We ran r2SCAN meta-GGA on the (041) face of Gd-Ga-Sn compound GdGaSn2 (space group Cmcm, No. 63) and found that its workfunction is 3.35 eV.